DFT results

According to the study of adsorption in HSE06 (starting from r2SCAN's structures), the (105) surface of tetragonal Pd$_{2}$Pt$_{3}$ (#139) has an adsorption energy E$_{ads}$ of H at the HSE06 level of -0.60 eV, an E$_{ads}$ of CO (HSE06) of -1.849 eV and a HSE06 adsorption energy difference E$_{ads}$(H) − E$_{ads}$(CO) of 1.25 eV.